Calculated properties

Formula  Symmetry  Theory  Static k value
manganoblödite (Na2Mn(SO4)2·4H2O)  -  r²SCAN+U and HSE06  6.1
FeAl(BO3)2  R-3  r²SCAN+U and HSE06  10.6